Simulation summary

[PBE] KAlF4 (1 0 0) [I-4m2], 14.6 Å film: electron affinity = 2.73 eV
[rev-vdW-DF2] HfSnS4 [P3m1], As on the S site (site 4 of 4), 25% As: lattice constant a = 3.603 Å, lattice constant c = 12.36 Å, mean distance from the doped site to its 3 nearest neighbours = 2.816 Å, change in volume per atom = 1.941 %
[GFN1-xTB (tight binding)] NbW2MoSe8 [Pmm2], neutral antisite Se on the W sublattice (site 1 of 2), 24-atom cell: density of states within about 0.4 eV of the Fermi level = 0.344 states/eV per atom
[PBE+D3(BJ)] SnSSe [P-3m1], Ta on the Sn site, under -0.8% of biaxial strain in the (0001) plane (on the ordered crystal's own axes), 12.5% Ta: lattice constant a = 3.725 Å, lattice constant c = 11.83 Å, mean distance from the doped site to its 6 nearest neighbours = 2.547 Å, change in volume per atom = -0.222 %
[PBE] K2TaNbO6 [Fm-3m] (remark: doubtful: it includes the strain energy of another functional's geometry): formation energy = -2.62 eV per atom
[r2SCAN] Sc2TaNbO8 [I-4]: formation energy = -3.42 eV per atom
[PET-MAD-S 1.6 (machine-learned potential)] CdMg3SeS3 [Pmm2]: formation energy = -1.43 eV per atom
[PBEsol] CoPtGeSi (0 0 1) [P21], 11.0 Å film: work function = 5.18 eV
[rev-vdW-DF2] CuO [P42/mmc]: density of states within about 0.4 eV of the Fermi level = 0.583 states/eV per atom
[PBE] anatase TiO2, F on the O site, 1 in 20: lattice constant a = 3.833 Å, lattice constant c = 9.622 Å, mean distance from the doped site to its 3 nearest neighbours = 2.139 Å, change in volume per atom = 0.672 %
[PBE+U] Sr2HfTiO6 (1 0 0) [I4/m], 11.2 Å film: electron affinity = 2.70 eV
[PET-OMat-S (machine-learned potential)] WMoSe2Te2 [P3m1], Cl on the Se site (next to 3 Mo), 1 in 8 (remark: doubtful: it includes the strain energy of another functional's geometry): substitution energy = 0.21 eV
[PBE] diamond-cubic Ge (1 1 1), 6.6 Å film, hydrogen-capped: distance between the film's outermost nuclei other than H = 4.043 Å, shortest distance between two atoms other than H = 2.474 Å
[r2SCAN] SnSi2CGe2 [Cm], Bi on the Sn site (next to 2 C), 25% Bi: density of states within about 0.4 eV of the Fermi level = 0.181 states/eV per atom
[AM05] ZrNF (1 1 0) [F-43m], 7.3 Å film: surface energy = 0.77 J/m²
[PBE] FePtSi2 [P21]: lattice constant a = 4.620 Å, lattice constant b = 4.687 Å, lattice constant c = 4.721 Å, density = 9.982 g/cm³, mean distance to the nearest neighbour = 2.430 Å, β of the conventional cell = 91.89 °
[HSE06] Ge2SSe [Pmc21], 2D form, 2 layers: electron affinity = 3.27 eV
[HSE06@PBE] Li3AgPCl [R3m], (11-20) surface, 14.2 Å film: theoretical smallest direct gap = 2.329 eV
[rigid-ion Morse (force field)] SnSiGe2O8 [P2/m]: volume = 9.7 Å³ per atom
[PBE] KLaO2 [R-3m], Ba on the La site, 1 in 7: net spin moment of the cell = 1 μB, largest spin moment on one atom = 0.096 μB
[PW91] Si2GeSn [Pmm2], neutral Sn monovacancy, under +2% of biaxial strain in the (001) plane ({001} on the underlying tetragonal axes), 32-atom cell, from the pure elements (remark: doubtful: it includes the strain energy of another functional's geometry): formation energy = 2.06 eV
[r2SCAN] B3 BeSe, neutral Se monovacancy, 32-atom cell, Be-rich (remark: doubtful): formation energy = 3.37 eV
[PBE] Pb4TeSSe2 (1 1 0) [P4mm], 6.1 Å film (remark: doubtful: it includes the strain energy of another functional's geometry): surface energy = 0.11 J/m²
[SCAN] Na3As-type Na3Sb (0001), 14.3 Å film: electron affinity = 1.93 eV [experiment: Na3Sb (P63/mmc): electron affinity 2.1 eV]